Calculations on W substituting for Zr at the 180° domain wall on (010) in ferroelectric orthorhombic (Pca2_1) ZrO₂ (defect of charge +2 at (0, 0, 0) in paraelectric parent coordinates, one per 54 Å² of Pbca-like wall, tetragonal pattern inverted, polar layers unshifted, oxygen traversing the cation plane as the wall advances) with HSE06 on r2SCAN+rVV10 geometries (remark: not checked against measurements; uncorrected for its images' field, which can attract the wall) yield a domain-wall step barrier through the defect, easier direction of 0.895 eV, a migration barrier for the domain-wall step through the defect, harder direction of 0.966 eV, an overall activation energy for the domain wall to cross the defect, easier direction of 1.078 eV and a ΔE_barrier for the DW to pass the defect, overall, harder direction of 1.079 eV.
With ωB97M(2)//PBE0-D3(BJ), we obtain for the gas-phase reaction SiI3OCH3 → SiI2OCH3 + I a heat of reaction, ΔH, at 298 K of 297.2 kJ/mol.
With ωB97M-V//ωB97X-D3(BJ), we obtain for the ligand redistribution ZnCl₂(g) + SiH₂Cl₂(g) → ZnHCl(g) + SiHCl₃(g) (remark: not checked against measurements) an enthalpy of activation at 298 K (singlet pathway, from separated reactants) of 85.2 kJ/mol.
Calculations on Zr on Hf's site next to a vacancy of O in monoclinic HfO2 (space group P21/c) (on the O site with 4 Hf neighbours at a mean 2.20 Å, net spin 1 μB at charge -1 and 0 μB at charge -2) with HSE (remark: the spin is unsure; such barriers missed their lab check, and real ones can be far lower) yield a height of the crossing point above the initial-state minimum in the configuration coordinate diagram, electron capture at q = -1 of 0.11 eV and an Eb (Marcus), electron capture, q = -1 of 0.11 eV.
With rev-vdW-DF2//r2SCAN+rVV10, we obtain for [Al(NMe2)3]2 adsorbed on hydroxylated α-Al2O3(0001), with 15.3 bridging OH per nm² (0.73 intact molecules per nm²) (remark: not checked against measurements) a binding energy to the surface (negative if bound) of -0.85 eV.
With ωB97M-V//ωB97X-D3(BJ), we obtain for the gas-phase dissociative electron attachment e⁻ + HfMeF3 → HfF3 + CH3⁻ (remark: not checked against measurements) a thermodynamic threshold (T = 0 K) of 3.45 eV.
With rev-vdW-DF2//r2SCAN+rVV10, we obtain for HexSH adsorbed on Si(100)-(2×1), with one OH and one H on each dimer, and every OH on the same side of the row (0.85 intact molecules per nm²) (remark: not checked against measurements) a binding energy to the surface (negative if bound) of -0.75 eV.
Calculations on the surface reaction CH₃C(C)CH₂_ads → CH₃C(C)CH_ads + H_ads on CoAl(110), Al/Co termination with harmonic transition-state theory on RPBE//rev-vdW-DF2 yield a lg(k_fwd/s⁻¹) at 200 °C of 4.2, a lg(k_fwd/s⁻¹) at 300 °C of 5.8, a lg(k_fwd/s⁻¹) at 400 °C of 6.8 and a log10 of the reverse reaction rate per site in s⁻¹ at unit coverages and 300 °C of 5.4.
Calculations on an O atom (bonded to 1 In, 2 Ga and 1 Zn; 3.53 Å from the defect) at an O vacancy holding one H (charge +1; as H on metal; the missing O was bonded to 1 In, 1 Ga and 1 Zn; nearest metals Ga at 1.7 Å, Zn at 2.1 Å, In at 2.3 Å, Zn at 2.8 Å and Zn at 3.0 Å) in amorphous InGaZnO₄ (a-InGaZnO₄) with r²SCAN (remark: not checked against measurements; a learned potential made the glass; without the cell's charged background, about 0.2 eV higher per unit of positive charge; with the core hole its sign may differ) yield a ΔEB(O 1s, initial state) with respect to the pristine-film O average of -0.11 eV and an O 1s binding energy shift without final-state effects, relative to the same atom in the absence of the defect of 0.15 eV.
With RPBE ΔSCF on r2SCAN+rVV10 geometries, we obtain for a C atom (in C6H16NSi; bonded to H, N and 2 C; one of 2 alike) of reacted SiH3(NiPr2) (split into C6H16NSi (on Cu) and H (on Cu)) on clean Cu(111) (θ = 1.14 nm⁻²) (remark: not checked against measurements; other products may be lower; the hole is probably overscreened in this small cell; a charge-transfer final state, so the main line may lie higher) a core-level C 1s binding-energy shift (relative to C bonded to H, N and 2 C in gaseous SiH3(NiPr2), after adding the adsorbate-free surface's work function) of -0.51 eV.
With HSE, we obtain for A15 Nb₃Ga (r²SCAN geometry) (remark: the lattice has imaginary phonons at 295 K in one or more functionals) a ballistic-limit conductance per cross-sectional area, current crossing the (001) plane of 0.908 ×10¹⁵ S/m², a ballistic-limit conductance per cross-sectional area, current crossing the (110) plane of 0.971 ×10¹⁵ S/m² and a ballistic-limit conductance per cross-sectional area, current crossing the (111) plane of 0.996 ×10¹⁵ S/m².
With r2SCAN+rVV10 on rescaled rev-vdW-DF2 geometries, we obtain for one Pt-for-Si substitution 4.4 Å deep in tetragonal MoSi₂(112) with Si termination (remark: the same calculation in rev-vdW-DF2 missed its lab check on pure metals) a ΔE_sub (Pt from Pt(s), Si to Si(s)) of 2.36 eV.
Calculations on a Pd dopant on a Si site (PdSi) in low quartz (SiO₂) (spin magnetic moments of 1 and 2 μB in charge states +1 and 0, respectively) with DD-r2SCAN (remark: the spin is unsure; a lower state was found; from an extrapolated curve; such barriers missed their lab check, and real ones can be far lower) yield an Eb,p (classical, CC diagram, q = 0 before capture) of 0.44 eV.
With scalar-relativistic LDA, we obtain for a single gas-phase pair of neutral Ne and Y atoms (lowest potential curve found, separated-atom asymptote set to zero) (remark: not checked against measurements) an interaction energy ΔE_int at 0.2 Å of 7471.1 eV, an interaction energy ΔE_int at 0.25 Å of 4689.7 eV, an interaction energy ΔE_int at 0.3 Å of 3068.1 eV, an interaction energy ΔE_int at 0.35 Å of 2088.5 eV, an interaction energy ΔE_int at 0.4 Å of 1477.6 eV and an interaction energy ΔE_int at 0.45 Å of 1081.8 eV.
With transition-state theory on CCSD(T)//PBE0-D3(BJ), we obtain for the gas-phase reaction Si3H8 → Si(SiH3)2 + H2 (remark: not checked against measurements; the saddle lies below the separated products) a log10 of the HPL rate constant k∞ in s⁻¹ at 200 °C of -9.1, a log10 of the HPL rate constant k∞ in s⁻¹ at 300 °C of -5.2 and a log10 of the HPL rate constant k∞ in s⁻¹ at 400 °C of -2.4.
Calculations on the reaction SiCl3CH3* → SiCl2CH3* + Cl* on Si-terminated ZrSi2(021) (axes c < a < b) with optB88-vdW//rev-vdW-DF2 (remark: not checked against measurements) yield a surface reaction energy ΔE, each adsorbate in its own cell of -1.46 eV.
With PBEsol ΔSCF on r2SCAN+rVV10 geometries, we obtain for a Cl atom (bonded to Si, and to Ni of the surface) of intact adsorbed SiMe3Cl on NiSi(010) (clean surface, Pnma indexing, b = shortest axis) (θ = 0.89 nm⁻²) (remark: not checked against measurements; the thin slab distorts; the surface is metastable, as it has a lower form; at best metastable, as a reacted form is lower) a core-level Cl 2p3/2 binding-energy shift (relative to Cl bonded to Si in gaseous SiMe3Cl, after adding the adsorbate-free surface's work function) of -0.70 eV.
With RPBE//rev-vdW-DF2, we obtain for the reaction HF* → F* + H* on Al-terminated θ-CuAl2(001) precovered with 10.9 F per nm² (1.46 nm² cell) (remark: the layer has a lower arrangement that the search missed; the barrier may be too high, as the path starts above the reactants' lowest state; the surface itself rearranges; counts from the reactant's rearranged layer; the top may be too high, as its layer is in a higher form than the reactant's; the search may have missed a lower arrangement of the layer; may include a further rebuilding of the surface; any barrier to entering the layer is left out; the saddle is mainly another motion than the bond's breaking) a transition-state level on the energy profile, with the gas-phase reactant as zero of 0.34 eV.
With r2SCAN-D4/SMD//B3LYP-D4, we obtain for the reaction of Si(OH)₂F-H with F⁻ in water that breaks the Si–H bond (associative pathway, 3 additional explicit waters, etchant concentration 1 mol/L) (remark: this method missed its lab check) a Gibbs free energy of association of the separated reactants into the reactant complex at 25 °C of -0.6 kJ/mol, a Gibbs free energy of the first transition state (Si-F bond formation) relative to the separated reactants at 25 °C of 11.4 kJ/mol, a G(first intermediate, adduct) − G(separated reactants) at 25 °C of -3.3 kJ/mol, a ΔG_TS2 relative to the free reactants (Si-H breaking, T = 25 °C) of 56.9 kJ/mol, a relative free energy of the bond-cleaved second intermediate bearing a new group on its center (25 °C, sum of isolated reactants set to zero) of 39.3 kJ/mol and a ΔG(separated reactants → TS3) at 25 °C with 2 H transfers in TS3 of 34.1 kJ/mol.
Calculations on a vacancy on the N sublattice complexed with the H interstitial (V_N–Hᵢ) in wurtzite AlN (space group P6₃mc, hexagonal) (charge 0, Cs symmetry, atom: the defect's H, with 2 Al as neighbours) with r²SCAN yield an ωE (stiffest axis, all other atoms clamped) of 2194 1/cm, a middle principal Einstein frequency of the atom with the rest of the lattice held fixed of 1090 1/cm and an Einstein wavenumber along the softest principal axis (all other atoms fixed) of 1005 1/cm.
With CCSD(T)//PBE0-D3(BJ), we obtain for the gas-phase reaction MoCp(allyl)(CO)2 + NH3 → Mo(allyl)(NH2)(CO)2 + CpH (remark: not checked against measurements) a ΔrH(298 K) of 215.3 kJ/mol.
Calculations on an ordered monolayer of the phosphonic acid C11H23O3P (R-PO(OH)2 → RPO3H* + ½ H2, R = undec-10-enyl) on clean Co(0001) (Γ = 3.81 molecules nm⁻², 1/cell) with r2SCAN+rVV10 on rev-vdW-DF2 geometries (remark: this kind of calculation missed its lab check; such changes were mostly too negative) yield a work function shift relative to the uncoated surface of -1.37 eV.
Calculations on the Hf⁺ + Cl⁻ ion-pair channel in gas-phase electron–HfCl collisions with ωB97M-V//ωB97X-D3(BJ) (remark: not checked against measurements; includes a large, rough spin-orbit shift; spin-contaminated; an atom's spin-orbit lowering may be too small) yield a thermodynamic threshold (T = 0 K) of 7.95 eV.
Calculations on the aqueous cleavage of the Si-N bond of Si(OH)3-N(SiH3)2 (a cluster model of silicon nitride) by water (helped by H2SO4) (3 further explicit waters, etchant at 1 mol/L, its parts already together, associative path) with ωB97M-V/SMD//B3LYP-D4 (remark: this method missed its lab check; ωB97M-V's Si-N barriers are far below those from measured etch rates) yield a gas-phase electronic contribution to the activation free energy at 25 °C of -70.3 kJ/mol, a solvation contribution to the Gibbs free energy of activation (implicit solvent, 25 °C) of 50.6 kJ/mol, a ΔZPE term of the free-energy barrier ΔG‡ at 25 °C of 10.4 kJ/mol, a thermal enthalpy component of the free energy barrier at 25 °C of -0.8 kJ/mol and an activation entropy term −TΔS‡ at 25 °C of 58.5 kJ/mol.
With RPBE on rescaled r2SCAN geometries, we obtain for a free-standing 1.21 nm thick (110) film of NiAl (space group Pm-3m) (6 atomic layers, 300 K, current along [001]) (remark: not checked against measurements) a ballistic conductance per unit width G/W of 15.5 G₀/nm, a ballistic electrical conductance divided by cross-section area of 0.973 ×10¹⁵ S/m², a ballistic G/A as a fraction of the bulk value of 1.01 and a (σ/τ)/(σ/τ)_bulk at equal constant τ of 0.849.
With HSE, we obtain for the molecular H₂ interstitial defect in amorphous InZnO (In/Zn = 1/2) (remark: a learned potential made the glass; not checked against measurements) a site-to-site standard deviation of the lowest barrier for splitting H₂ into one metal-bonded hydrogen and a hydroxyl group in a single hop (sites beside voids, charge 0) of 0.09 eV and a standard deviation across sites next to voids of the minimum single-jump diffusion barrier of H₂ (q = 0) of 0.25 eV.
Calculations on a single gas-phase pair of neutral Si and Ag atoms (lowest electronic state found, unrestricted calculation) with scalar-relativistic MP2 (remark: less sure, as one determinant describes the pair poorly; unlike r2SCAN's) yield a Nα − Nβ at R = 0.8 Å of 3.
Calculations on a Ga atom (neighbours O at 1.89, 1.90, 1.98 and 2.08 Å; H at 1.83 Å; nearest metal Zn at 2.87 Å; 1.76 Å from the defect) at an O vacancy holding one H (charge -1; as H on metal; the missing O was bonded to 2 In and 1 Ga; nearest metals Ga at 1.8 Å, In at 1.8 Å, In at 2.0 Å, Ga at 3.2 Å and Ga at 3.2 Å) in amorphous In-Ga-Zn oxide (In:Ga:Zn = 1:3:2) with LAK ΔSCF on r2SCAN geometries (remark: not checked against measurements; a learned potential made the glass; it may ionize in a larger cell; metals trap two of the electrons, and in HSE06 such forms are almost never as stable as charge +1; without the cell's charged background, about 0.2 eV higher per unit of positive charge) yield a Ga 2p XPS binding energy shift vs. the mean over Ga atoms in the defect-free film of -0.03 eV.
With LAK, we obtain for Nb₂CS₂ (space group R3̄m, rhombohedral) (r²SCAN geometry) (remark: without dispersion, so weakly bound layers or chains may lie too far apart) a ballistic-limit conductance per cross-sectional area, current crossing the (0001) plane of 0.120 ×10¹⁵ S/m², a ballistic-limit conductance per cross-sectional area, current crossing the (101̄0) plane of 0.494 ×10¹⁵ S/m², a ballistic-limit conductance per cross-sectional area, current crossing the (112̄0) plane of 0.499 ×10¹⁵ S/m² and a ballistic-limit conductance per cross-sectional area, current crossing the (101̄1) plane of 0.493 ×10¹⁵ S/m².
Calculations on an In atom (bonded to 5 O; 2.70 Å from the defect) at interstitial H (charge +1; as a hydroxyl; nearest metals Zn at 2.5 Å, In at 2.6 Å, In at 2.7 Å, In at 2.9 Å and In at 3.2 Å) in amorphous 2:1:1 indium-gallium-zinc oxide with LAK on r2SCAN geometries (remark: such values missed their lab check, which had only other elements; a learned potential made the glass) yield a QCC C_Q for In-115 of 239 MHz.
Calculations on the reaction AsH3(g) → AsH2* + H* (dissociative adsorption; AsH2 goes to the Si atom and H to the Ge atom) at the two atoms of one dimer (bare Si and bare Ge) on clean Si0.75Ge0.25(001)-2×1, strained to the lattice of Si (−1.0%) (2.36 nm² cell) with transition-state theory on HSE06-D3(BJ)//r2SCAN+rVV10 (remark: r2SCAN+rVV10 missed its lab check on barriers; one random arrangement of the alloy) yield a log k (base 10, s⁻¹) referenced to the adsorbed state, T = 1000 °C of 9.6.
Calculations on H trapped at a vacancy of V in V₂AlC (space group P6₃/mmc, hexagonal) with r2SCAN+rVV10 on rescaled r2SCAN geometries (remark: not checked against measurements) yield a log₁₀ cv for 50% H trapping at 100 °C (cv in vacancies per host atom) of -8.9, a log₁₀ cv for 50% H trapping at 400 °C (cv in vacancies per host atom) of -5.2 and a log₁₀ cv for 50% H trapping at 800 °C (cv in vacancies per host atom) of -3.5.